Simulation summary

crystal & system & method & remark & spin-up minus spin-down p occupation in the atom's PAW sphere [electrons] \\
\hline
monoclinic HfO$_2$ & defect pair of a N dopant on an O site and a C dopant on an O site, charge 0, spin 1/2, on the O site with 4 Hf at a mean 2.20 Å and the O site with 3 Hf at a mean 2.08 Å, about C1 symmetry, nucleus: O with 3 Hf at 2.02 to 2.14 Å, 3.1 Å from the atom with the most spin & HSE06 & this charge is never the stable one & 0.008 \\